monoclinic Ga2AlLa3Ca3Si3 [C2, monoclinic] | PBEsol | electronic DOS in a window of about ±0.4 eV centered on the Fermi energy 0.578 states/eV per atom
hexagonal Nb6As5P [P-62m, hexagonal] | WC | electronic DOS in a window of about ±0.4 eV centered on the Fermi energy 0.321 states/eV per atom
monoclinic PdV2 [C2/m, monoclinic] | HSE06 | electronic DOS in a window of about ±0.4 eV centered on the Fermi energy 0.713 states/eV per atom
tetragonal AuAgRh2Hf8 [I4/mmm, tetragonal], -3% biaxial strain parallel to (110), zero out-of-plane strain | r2SCAN-L | electronic DOS in a window of about ±0.4 eV centered on the Fermi energy 0.566 states/eV per atom | E_strained − E_unstrained 39.33 meV per atom | mean in-plane stress σ∥ (positive = tensile) -10.82 GPa
trigonal In2B4As3Sb3 [P3m1, trigonal] | r2SCAN | electronic DOS in a window of about ±0.4 eV centered on the Fermi energy 0.066 states/eV per atom
A15 Mo3Al [Pm-3n] | LAK | electronic DOS in a window of about ±0.4 eV centered on the Fermi energy 0.436 states/eV per atom
Sc6SbAs2Se3 [C2/m] | HISS+SOC | electronic DOS in a window of about ±0.4 eV centered on the Fermi energy 0.333 states/eV per atom
monoclinic ZrCu2Te3 [C2/m, monoclinic], 8 GPa | r2SCAN | electronic DOS in a window of about ±0.4 eV centered on the Fermi energy 0.127 states/eV per atom
monoclinic TiZr3Se2Te6 [P2/m, monoclinic] | r2SCAN | electronic DOS in a window of about ±0.4 eV centered on the Fermi energy 0.296 states/eV per atom
Y2Pt2Cd [C2/m] | optB86b-vdW | electronic DOS in a window of about ±0.4 eV centered on the Fermi energy 0.622 states/eV per atom
monoclinic MoRe2S5Te [Cm, monoclinic] | rVV10 | electronic DOS in a window of about ±0.4 eV centered on the Fermi energy 0.527 states/eV per atom | highest phonon frequency at q = 0 for the cell used in the calculation 376.5 cm⁻¹
GeNb2SiSb2 [P-4m2] | r2SCAN-L | electronic DOS in a window of about ±0.4 eV centered on the Fermi energy 0.244 states/eV per atom